Computed values

| Compound | System | Theory | Remark | Activation barrier from the start of the path [eV] |
|---|---|---|---|---|
| α-cristobalite SiO2(101) with 4.9 single silanols per nm² | reaction O-H* + Al(NMe2)3 → O-Al(NMe2)2* + HNMe2 (first ligand exchange), 1.63 nm² cell | r2SCAN+rVV10 | this method missed its lab check on barriers; no saddle was found; the barrier from the intact adsorbed state is unknown | 0.00 |